## hafnia (HfO2) (Pca21), nearest-neighbor Sr_{Hf}–H_{i} pair, charge 0, spin 1/2, about C1 symmetry, nucleus: Hf with 7 O at 2.01 to 2.26 Å, 2.08 Å from the atom with the most spin
HSE06 results
remark: this charge is never the stable one; the electron may be partly the host's own; the isotropic part lacks core polarization
smallest-magnitude principal value of the ¹⁷⁷Hf hyperfine tensor: -24.8 MHz
¹⁷⁷Hf principal hyperfine coupling constant (middle by magnitude): -26.1 MHz
¹⁷⁷Hf principal hyperfine coupling constant (largest in magnitude): -27.8 MHz